[rev-vdW-DF2] monoclinic ordered Mo0.75W0.25O3 (#8), +3% biaxial (001) strain at constant perpendicular cell length: energy relative to the unstrained structure = 17.22 meV/atom, ⟨σ∥⟩ (tension positive) = 6.851 GPa
[r²SCANh] tetragonal InBa3O4F (#140): calculated VBM–CBM gap = 4.62 eV
[PBEsol+DMFT] TiMoCo (P3m1), on the lattice of WMoCo: max. long-lived d moment (PM state) = 0.489 μ_B, largest instantaneous d-shell magnetic moment = 1.773 μ_B, quasiparticle mass renormalization = 1.519
[GGA-PBEsol] tetragonal AlCu6Co (#123): electronic DOS in a window of about ±0.4 eV centered on the Fermi energy = 0.515 states/eV per atom, max. atomic spin moment ms = 1.184 μ_B
[PET-OMat-S (machine-learned potential)] tetragonal AgY3O (#127) (remark: without LO-TO splitting): highest optical phonon frequency at Γ = 335 cm⁻¹
[HSE] triclinic SnZnCu2S2Se2 (#1), P1 site ordering, fraction of unlike pairs = 67% (remark: doubtful: it includes the strain energy of another functional's geometry): ΔE relative to the C2 configuration = -2.149 meV/atom
[PBEsol+DMFT] Os4IrCoSi2 (P-4m2): calculated VBM–CBM gap = 0.00 eV
[PET-OMat-S (machine-learned potential)] tetragonal Co4WNb5 (#123), at the lattice parameters of Nb5WMo4: bulk elastic modulus = 162 GPa
[r²SCAN] orthorhombic CdTlKSiS4 (#23): E_f = -0.93 eV per atom
[r²SCAN] orthorhombic VScO3 (#62), uniaxially strained by -0.5% along [010]: net magnetic moment μ = 0.40 Bohr magnetons per atom
[r²SCAN] orthorhombic FeCrH (#51), ε_biax = -0.75% in the (100) plane: calculated VBM–CBM gap = 0.00 eV
[DFT-LDA] rhombohedral NiTeBr (#160), at the lattice parameters of RhTeBr: electronic DOS in a window of about ±0.2 eV centered on the Fermi energy = 1.060 states/eV per atom, average vF = 2.573 10⁵ m/s, max. atomic spin moment ms = 0.000 μ_B